Task: estimate the PBEsol result for scandium gold germanide (ScAuGe) in P6$_{3}$mc, hexagonal.
Answer: density of states within about 0.2 eV of the Fermi energy 0.311 states/eV per atom

Task: estimate the PBEsol result for the Pt-Au-Cu-Sn compound Pt$_{4}$AuCuSn$_{2}$ in Amm2, orthorhombic (constrained to the Ni$_{4}$AuCuSn$_{2}$ lattice).
Answer: density of states within about 0.2 eV of the Fermi energy 0.382 states/eV per atom